First-principles data

HSE06 gives a Si-on-P substitution in zinc-blende InP (space group F-43m) (charge 0, spin 1/2, about Cs symmetry, nucleus: In with 4 P at 2.56 to 2.57 Å, 6.47 Å from the atom with the most spin, mean of 2 alike) (remark: sensitive to the k-mesh; the isotropic part lacks core polarization) an A(¹¹⁵In) principal value (smallest in magnitude) of -11.4 MHz, a principal ¹¹⁵In hyperfine coupling constant of intermediate magnitude of -33.2 MHz and a largest-magnitude principal value of the ¹¹⁵In hyperfine tensor of -33.8 MHz. HSE06 gives a Bi-on-In substitution in cubic In2O3 (charge +1, spin 1/2, on the In site with 6 O at a mean 2.19 Å, about C2 symmetry, nucleus: In with 6 O at 2.15 to 2.20 Å, 3.89 Å from the atom with the most spin, mean of 2 alike) (remark: the isotropic part lacks core polarization) an A(¹¹⁵In) principal value (smallest in magnitude) of 15.2 MHz, a principal ¹¹⁵In hyperfine coupling constant of intermediate magnitude of 15.5 MHz and a largest-magnitude principal value of the ¹¹⁵In hyperfine tensor of 19.2 MHz. HSE06 predicts that a complex of a B-on-Ga substitution and an In-on-Ga substitution in wurtzite GaN (charge +1, spin 1/2, about C1 symmetry, nucleus: In with 4 N at 2.09 to 2.16 Å, part of the defect, 3.83 Å from the atom with the most spin) (remark: the isotropic part lacks core polarization) has an A(¹¹⁵In) principal value (smallest in magnitude) of -2.22 MHz, a principal ¹¹⁵In hyperfine coupling constant of intermediate magnitude of -3.10 MHz and a largest-magnitude principal value of the ¹¹⁵In hyperfine tensor of -3.34 MHz.